| Formula | Symmetry | Case | Method | Remark | Work function [eV] |
|---|---|---|---|---|---|
| intermetallic NiAl12 | Im-3 | (001) slab, 7.5 Å thin film | LDA | - | 4.09 |
| intermetallic Pd2Ag7 | P-31m | (10-10) slab, 4.3 Å thin film | GAM | doubtful | 4.16 |
| intermetallic CrRuIrGa | - | (110) thin film, ~10 Å thick, outermost Cr replaced by Mn | PBEsol | - | 4.78 |
| intermetallic Sc4Ru3Fe | I4/mmm | (100) slab, 4.5 Å thin film | PBEsol | - | 3.70 |
| TaCrAlC (tantalum chromium aluminum carbide) | P-6m2 | (11-20) slab, 6.0 Å thin film | HSE06 | - | 3.82 |
| CrIr2 | P-62m | (10-10) surface, 18.5 Å film | r2SCAN | doubtful | 5.01 |
| BaPdP | P63/mmc | (11-20) surface, 8.3 Å film | PBEsol | - | 3.21 |
| Ti2RuSi2 (titanium ruthenium silicide) | P4/mbm | (100) slab, 9.2 Å thin film | PBEsol | - | 4.36 |
| Zr2VN2 (zirconium vanadium nitride) | C2/m | (110) slab, 4.1 Å thin film | r2SCAN | - | 2.99 |
| intermetallic MgZrPtPd | F-43m | (110) slab, 9.2 Å thin film | PBEsol | - | 4.04 |
| Sc4AsS3 | I4/mmm | (100) slab, 7.8 Å thin film | PBEsol | - | 3.13 |
| intermetallic Ta4WCr | P4/mmm | (110) slab, 6.7 Å thin film | r2SCAN | - | 4.77 |
| intermetallic WAl | Fd-3m | (110) slab, 8.8 Å thin film | mBEEF | - | 4.80 |
| YFeB (yttrium iron boride) | P4/nmm | (100) slab, 8.8 Å thin film | rev-vdW-DF2 | - | 3.95 |
| HfSi (hafnium silicide) | - | (001) thin film, ~8 Å thick, outermost Hf replaced by Zr | PBEsol | - | 3.91 |
| intermetallic Ru3NiAl6 | Amm2 | (010) slab, 4.3 Å thin film | PBEsol | - | 4.73 |
| intermetallic Sc2HfIr2 | P-3m1 | (11-20) slab, 6.7 Å thin film | PBEsol | - | 3.86 |
| intermetallic Zr4TiZn | P4/mmm | (110) slab, 4.4 Å thin film | PBEsol | - | 3.94 |
| intermetallic Ca2Ag | - | (10-10) thin film, ~7 Å thick, outermost Ca replaced by Mg | optB86b-vdW | - | 3.28 |
| intermetallic Fe2Pt2PdNi | Cm | (010) slab, 7.6 Å thin film | HSE06 | - | 4.62 |
| SnAs (tin arsenide) | - | (110) thin film, approximately 12 Å thick | WC | - | 4.52 |
| IrNiO4 (iridium nickel oxide) | - | (010) thin film, ~12 Å thick ({110} of the parent tetragonal lattice) | PBEsol | - | 6.82 |
| Mg3NiIn3Ge2 (magnesium nickel indium germanide) | P-62m | (10-10) slab, 6.3 Å thin film | PBEsol | - | 4.21 |
| V3Te2 | I4/mmm | sheet, 3 layers | HSE06+D3(BJ) | - | 4.08 |